Calculated properties

When randomly distributed F_Rh substitutional defects in rhodium aluminide (Pm3̄m) (6.1 defects per 100 lattice sites, i.e. 12% of the Rh sublattice) is calculated with GGA-PBEsol (remark: many defects may have changed form on relaxing), the rms displacement u_rms of atoms from their lattice sites is 0.29 Å and the maximum principal strain across cells, referenced to the volume-matched perfect crystal, with an uncertainty of up to 2 percentage points is 0.6 %.
We ran GGA-PBEsol on randomly distributed As_Ru substitutional defects in elemental ruthenium (P6₃/mmc) (12.0 defects per 100 lattice sites) and found that its rms displacement u_rms of atoms from their lattice sites is 0.11 Å and its maximum principal strain across cells, referenced to the volume-matched perfect crystal, with an uncertainty of up to 2 percentage points is 0.6 %.
We ran GGA-PBEsol on randomly distributed Zr_Mo substitutional defects in molybdenum (Im3̄m) (3.0 defects per 100 lattice sites) and found that its rms displacement u_rms of atoms from their lattice sites is 0.03 Å and its maximum principal strain across cells, referenced to the volume-matched perfect crystal, with an uncertainty of up to 2 percentage points is 0.1 %.
When randomly distributed Zn_Al substitutional defects in aluminium (Fm3̄m) (12.0 defects per 100 lattice sites) is calculated with GGA-PBEsol, the rms displacement u_rms of atoms from their lattice sites is 0.02 Å and the maximum principal strain across cells, referenced to the volume-matched perfect crystal, with an uncertainty of up to 2 percentage points is 0.9 %.
When randomly distributed Ag_Cu substitutional defects in copper (Fm3̄m) (12.0 defects per 100 lattice sites) is calculated with GGA-PBEsol, the rms displacement u_rms of atoms from their lattice sites is 0.08 Å and the maximum principal strain across cells, referenced to the volume-matched perfect crystal, with an uncertainty of up to 2 percentage points is 1.8 %.
When randomly placed Ag atoms on Al sites in CuAl2 (I4/mcm) (6.2 per 100 lattice sites, or 9% of the Al sites) is calculated with GGA-PBEsol, the rms displacement u_rms of atoms from their lattice sites is 0.07 Å and the maximum principal strain across cells, referenced to the volume-matched perfect crystal, with an uncertainty of up to 2 percentage points is 2.3 %.
When randomly distributed Pt_Ti substitutional defects in titanium disilicide (Fddd) (11.9 defects per 100 lattice sites, i.e. 36% of the Ti sublattice) is calculated with GGA-PBEsol (remark: many defects may have changed form on relaxing; a cell changed shape, which a film might not allow), the rms displacement u_rms of atoms from their lattice sites is 0.31 Å and the maximum principal strain across cells, referenced to the volume-matched perfect crystal, with an uncertainty of up to 2 percentage points is 3.5 %.
We ran GGA-PBEsol on randomly distributed Ti_W substitutional defects in wolfram (Im3̄m) (6.0 defects per 100 lattice sites) and found that its rms displacement u_rms of atoms from their lattice sites is 0.01 Å and its maximum principal strain across cells, referenced to the volume-matched perfect crystal, with an uncertainty of up to 2 percentage points is 0.1 %.